Calculated properties

formula  symmetry  functional  result
WIr2Al  P4/mmm  PBEsol  C13 207.3 GPa; C33 424.0 GPa; C44 204.5 GPa; Hill-averaged Poisson ratio 0.253; longitudinal sound velocity vl (polycrystalline) 5.498 km s⁻¹; transverse acoustic velocity vT in polycrystalline form 3.160 km s⁻¹
Fe13CoIr2  P4/mmm  r2SCAN  C13 156.1 GPa; C33 296.6 GPa; C44 119.1 GPa; max. atomic spin moment ms 2.951 μ_B; formation energy referenced to the P4/mmm phases of Fe13Ir3 and Fe13Co3 1.190 meV per atom; Hill-averaged Poisson ratio 0.302
ScTlGeBr6  P312  PBEsol  C13 12.67 GPa; C33 14.32 GPa; C44 7.83 GPa; Hill-averaged Poisson ratio 0.339; longitudinal sound velocity vl (polycrystalline) 2.362 km s⁻¹; transverse acoustic velocity vT in polycrystalline form 1.167 km s⁻¹
AgSn2Sb  R-3m  PBEsol  C13 56.88 GPa; C33 68.57 GPa; C44 38.16 GPa; Hill-averaged Poisson ratio 0.382; longitudinal sound velocity vl (polycrystalline) 3.294 km s⁻¹; transverse acoustic velocity vT in polycrystalline form 1.440 km s⁻¹